Simulation summary

## monoclinic xenon tetrafluoride (10$\bar{2}$)/orthorhombic lanthanum yttrium oxide (100) stack
r2SCAN+rVV10 results
work of separation: 1.88 J/m²
shortest distance across: 1.94 Å
interface dipole: 1.62 eV